At the DFT-r2SCAN level, chlorine on the tellurium site (Cl_Te) in trigonal Rh1 Te2 Y6 (space group #157) (1 in 6) shows a substitution energy of 0.90 eV.